We ran DFT-PBEsol on the band of the O-H stretch of OH bonded to Hf and Si (one mode per cell) at the reacting site before the step O-Hf(OMe)3* + H2S → O-Hf(OMe)2(SH)* + MeOH (earlier: Hf(OMe)4 monomer binds at O-H and loses OMe as MeOH) on low-cristobalite SiO2(101) (single-silanol coverage: 4.9 nm⁻²) (slab model with a cell area of 1.6 nm²) (remark: not checked against measurements) and found that its infrared intensity I⊥ (per cell, field perpendicular to the surface plane) is 43 km/mol.